Calculated properties

| crystal | case | theory | remark | areal density of contacts from the film's N to the electrode's Mo [per nm²] | shortest length of contacts from the film's N to the electrode's Mo [Å] | mean length of contacts from the film's N to the electrode's Mo [Å] | areal density of contacts from the film's Ga to the electrode's Mo [per nm²] | shortest length of contacts from the film's Ga to the electrode's Mo [Å] | mean length of contacts from the film's Ga to the electrode's Mo [Å] |
|---|---|---|---|---|---|---|---|---|---|
| parallel-plate capacitor of wurtzite-type Ga0.67Sc0.33N(0001) with both Mo(110) plates grounded | 8 cation planes thick, ordered alloy with zigzag chains of the rarer cation, bcc Mo strained to fit the film, single domain, at the interface that the polarization points away from | r2SCAN+rVV10 | not checked against measurements; the electrode is strained by up to 5.2%; an interface reacted | 24.7 | 2.02 | 2.20 | 16.4 | 2.65 | 2.96 |